r²SCAN run on Ba4Cd3Tl [I4/mmm] finished: 5p orbital population per Ba atom (occupied states) = 6.0, occupied Ba 5p band centre relative to EF = -14.25 eV, 4d orbital population per Cd atom (occupied states) = 10, occupied Cd 4d band centre relative to EF = -8.98 eV, 6s orbital population per Tl atom (occupied states) = 1.8, occupied Tl 6s band centre relative to EF = -6.38 eV
r²SCAN run on YGe [I41/amd, No. 141] finished: 4d orbital population per Y atom (occupied states) = 2.1, occupied Y 4d band centre relative to EF = -2.18 eV, 4s orbital population per Ge atom (occupied states) = 1.3, occupied Ge 4s band centre relative to EF = -8.75 eV, 4p orbital population per Ge atom (occupied states) = 2.9, occupied Ge 4p band centre relative to EF = -2.71 eV
r²SCAN+U run on NiAg3F7 [C2/m, No. 12] finished: 4d orbital population per Ag atom (occupied states) = 9.5, centroid of the occupied Ag 4d PDOS (E_VBM = 0) = -2.49 eV, 3d orbital population per Ni atom (occupied states) = 8.1, centroid of the occupied Ni 3d PDOS (E_VBM = 0) = -2.68 eV, 2p orbital population per F atom (occupied states) = 5.7, centroid of the occupied F 2p PDOS (E_VBM = 0) = -3.88 eV
r²SCAN run on Ga3Ir4TaCa2 [P-4m2, No. 115] finished: 5d orbital population per Ta atom (occupied states) = 3.8, occupied Ta 5d band centre relative to EF = -3.07 eV, 5d orbital population per Ir atom (occupied states) = 8.2, occupied Ir 5d band centre relative to EF = -2.72 eV, 4s orbital population per Ga atom (occupied states) = 1.3, occupied Ga 4s band centre relative to EF = -7.10 eV
r²SCAN+rVV10 run on C5H8N6O [P-1] finished: 2p orbital population per N atom (occupied states) = 3.8, centroid of the occupied N 2p PDOS (E_VBM = 0) = -5.01 eV
r²SCAN+U run on MnBa2Si2O7Cl [P4bm, No. 100] finished: 5p orbital population per Ba atom (occupied states) = 5.9, centroid of the occupied Ba 5p PDOS (E_VBM = 0) = -10.27 eV, 3d orbital population per Mn atom (occupied states) = 4.9, centroid of the occupied Mn 3d PDOS (E_VBM = 0) = -3.10 eV, 3p orbital population per Si atom (occupied states) = 0.9, centroid of the occupied Si 3p PDOS (E_VBM = 0) = -3.88 eV
r²SCAN+rVV10 run on C12H8F2N2O2 [P-1, No. 2] finished: 2p orbital population per N atom (occupied states) = 3.4, centroid of the occupied N 2p PDOS (E_VBM = 0) = -4.87 eV, 2p orbital population per F atom (occupied states) = 5.2, centroid of the occupied F 2p PDOS (E_VBM = 0) = -6.85 eV
r²SCAN run on TaLaN3 [C2/m, No. 12] finished: 2p orbital population per N atom (occupied states) = 3.9, centroid of the occupied N 2p PDOS (E_VBM = 0) = -3.45 eV
r²SCAN+rVV10 run on ScTe2 [Immm] finished: 3d orbital population per Sc atom (occupied states) = 1.8, occupied Sc 3d band centre relative to EF = -2.02 eV, 5s orbital population per Te atom (occupied states) = 1.8, occupied Te 5s band centre relative to EF = -10.96 eV, 5p orbital population per Te atom (occupied states) = 4.4, occupied Te 5p band centre relative to EF = -2.59 eV
r²SCAN run on Au2GaAl [P21/c] finished: 5d orbital population per Au atom (occupied states) = 9.6, occupied Au 5d band centre relative to EF = -5.41 eV, 4s orbital population per Ga atom (occupied states) = 1.4, occupied Ga 4s band centre relative to EF = -5.97 eV, 4p orbital population per Ga atom (occupied states) = 2.0, occupied Ga 4p band centre relative to EF = -3.62 eV
r²SCAN run on Rh5Ni5Cr2 [C2/m, No. 12] finished: 3d orbital population per Cr atom (occupied states) = 4.9, occupied Cr 3d band centre relative to EF = -2.49 eV, 3d orbital population per Ni atom (occupied states) = 8.8, occupied Ni 3d band centre relative to EF = -2.11 eV, 4d orbital population per Rh atom (occupied states) = 8.3, occupied Rh 4d band centre relative to EF = -3.16 eV
r²SCAN+U run on KBa2CoO4 [I4/mmm] finished: 2p orbital population per O atom (occupied states) = 5.2, centroid of the occupied O 2p PDOS (E_VBM = 0) = -2.08 eV